[DFT (PBEsol)] ordered Ga0.8In0.2 [C2/m]: mean distance from the In site to its 12 nearest neighbours = 3.173 Å
[r2SCAN meta-GGA] InAg4Sn [C2/m]: mean distance from the In site to its 12 nearest neighbours = 3.031 Å
[r2SCAN meta-GGA] In2Cu [C2/c]: mean distance from the In site to its 12 nearest neighbours = 3.132 Å